DFT results

When Ag(111) on a SiO2(0001) (quartz type) substrate is calculated with r2SCAN+rVV10, the interfacial distance is 3.08 Å.

When In(101) on a rock salt-type NaCl(001) substrate is calculated with r2SCAN+rVV10, the interfacial distance is 3.44 Å.

We ran r2SCAN+rVV10 on Sb(0001) on Li2O(111) (antifluorite structure) and found that its interfacial distance is 2.88 Å.

When Ta(110) on a SiO2(0001) (quartz type) substrate is calculated with r2SCAN+rVV10, the interfacial distance is 3.42 Å.

When a Sc(0001) contact to 1L-SnS is calculated with r2SCAN+rVV10 (remark: the sheet didn't stay whole), the interlayer distance is 1.652 Å.

We ran r2SCAN+rVV10 on Pb(111) on a rock salt-type KBr(001) substrate and found that its interfacial distance is 3.60 Å.

When Ru(0001) on LaScO3(010) (orthorhombic perovskite structure) is calculated with r2SCAN+rVV10, the interfacial distance is 1.59 Å.

We ran r2SCAN+rVV10 on a Sb(01-12) contact to 1L-HfS2 and found that its interlayer distance is 3.245 Å and its vacuum level with the sheet relative to that without it is 0.924 eV.

We ran r2SCAN+rVV10 on a Pt(111) contact to 1L-GeSe (remark: the sheet didn't stay whole) and found that its interlayer distance is 2.07 Å.

We ran r2SCAN+rVV10 on a Sc(0001) contact to 1L-SnSe (remark: the sheet didn't stay whole) and found that its interlayer distance is 1.854 Å.

When Sb(0001) on a ZrO2-terminated cubic perovskite-type BaZrO3(001) substrate is calculated with r2SCAN+rVV10, the interfacial distance is 3.07 Å.

We ran r2SCAN+rVV10 on monolayer GaSe on Sb(01-12) and found that its interlayer distance is 3.524 Å.

We ran r2SCAN+rVV10 on Ga(010) on a Mg-terminated cubic perovskite-type KMgF3(001) substrate and found that its interfacial distance is 3.15 Å.

When Pb(001) on a Sr-terminated cubic perovskite-type SrVO3(001) substrate is calculated with r2SCAN+rVV10, the interfacial distance is 3.37 Å.

When Cd(0001) on a litharge-type SnO(001) substrate is calculated with r2SCAN+rVV10, the interfacial distance is 3.32 Å.

When W(110) on a K-terminated cubic perovskite-type KMgF3(001) substrate is calculated with r2SCAN+rVV10, the interfacial distance is 3.36 Å.